* Ga-Zn-O in the amorphous phase (Ga:Zn at. ratio 2:1), metal with the most spin at an O vacancy (charge +1): LAK on r²SCAN geometries (remark: not checked against measurements; a learned potential made the glass; the isotropic part lacks core polarization; such forms are almost never the stable ones; some sites may ionize in a larger cell) mean isotropic ⁶⁹Ga hyperfine coupling constant over 31 sites where that is Ga 2093 MHz, isotropic ⁶⁹Ga hyperfine coupling, lowest of 31 sites where that is Ga 959 MHz, most positive signed A_iso of ⁶⁹Ga among 31 sites where that is Ga 3433 MHz, 1σ of the ⁶⁹Ga Fermi-contact hyperfine coupling across 31 sites where that is Ga 765 MHz, isotropic ⁶⁹Ga hyperfine coupling (mean over the 26 sites where it's bonded to 3 O) 2141 MHz, isotropic ⁶⁹Ga hyperfine coupling (mean over the 5 sites where it's bonded to 4 O) 1844 MHz
* Ga-Zn-O in the amorphous phase (Ga:Zn at. ratio 1:1), Ga atom (neighbours O at 1.85, 1.87 and 1.90 Å; H at 1.63 Å; nearest metal Zn at 2.95 Å; 1.63 Å from the defect) at an O vacancy holding one H (charge 0; as H on metal; the missing O was bonded to 3 Ga; nearest metals Ga at 1.9 Å, Ga at 2.0 Å, Ga at 2.4 Å, Zn at 2.9 Å and Zn at 3.4 Å): HSE06 on r²SCAN geometries (remark: not checked against measurements; a learned potential made the glass; it may ionize in a larger cell; this method's Ga and In couplings were 30 to 70% too small in two measured radicals; the isotropic part lacks core polarization; this form is never the stable one in HSE06) A_iso(⁶⁹Ga) 1475 MHz, smallest-magnitude principal value of the ⁶⁹Ga hyperfine tensor 1443 MHz, ⁶⁹Ga HFC tensor principal value of intermediate magnitude 1444 MHz, ⁶⁹Ga hyperfine tensor eigenvalue of greatest magnitude 1537 MHz
* a-In–Ga–Zn–O with cation ratio In:Ga:Zn = 1:4:1, Ga atom (neighbours O at 1.84, 1.86, 1.88 and 1.89 Å; nearest metal Ga at 3.14 Å; 4.95 Å from the defect) at an O vacancy with one H 3.0 Å away (charge 0; as a hydroxyl; the missing O was bonded to 1 In and 2 Ga; the metals nearest to the vacant site are Ga at 1.4 Å, In at 1.7 Å, Ga at 1.7 Å, Ga at 3.3 Å and Ga at 3.4 Å): HSE06 on r²SCAN geometries (remark: not checked against measurements; a learned potential made the glass; it may ionize in a larger cell; this method's Ga and In couplings were 30 to 70% too small in two measured radicals; the isotropic part lacks core polarization) A_iso(⁶⁹Ga) 208 MHz, smallest-magnitude principal value of the ⁶⁹Ga hyperfine tensor 203 MHz, ⁶⁹Ga HFC tensor principal value of intermediate magnitude 203 MHz, ⁶⁹Ga hyperfine tensor eigenvalue of greatest magnitude 217 MHz